Calculated properties

formula & space group & system & functional & mean outward NN displacement Δr around the defect [Å] & maximum host-atom displacement [Å] \\
\hline
Pt4Cu2Al9 intermetallic & #2 & neutral Al vacancy (V_Al) (next to 6 Al and 5 Pt), 30-atom cell & r2SCAN & -0.052 & 0.253 \\
MgCdZn3O5 & Cm & neutral O vacancy (site 5 of 5), 30-atom cell & r2SCAN & -0.160 & 0.355 \\
AuAg14Bi intermetallic & #38 & neutral Ag vacancy (V_Ag) (site 1 of 7), 32-atom cell & r2SCAN & -0.036 & 0.065 \\
SnGeSi2O8 & #81 & neutral Sn vacancy (V_Sn), 48-atom cell & r2SCAN & -0.365 & 0.982 \\